Crystal & Case & Theory & Result \\
\hline
β-Si3N4(0001) surface with 6.0 NH2/nm² and 6.0 NH/nm² & reaction N-SiI3* + NH3 → N-SiI2(NH2)* + HI (co-reactant's ligand exchange; following N-H* + SiI4 → N-SiI3* + HI; the grafted Si is bonded to one NH of the surface), 1.50 nm² cell & r²SCAN+rVV10 & product bond length r(Si–N) for the newly formed bond 1.69 angstrom \\
H-covered InN(000-1) & reaction SiH2(g) + H* → SiH3* (insertion in a surface bond) at a surface N atom, H on three top atoms in four, 1.30 nm² cell & r²SCAN+rVV10 & product-state bond length of the newly formed Si–N bond 1.74 angstrom; product-state bond length of the newly formed Si–H bond 1.49 angstrom \\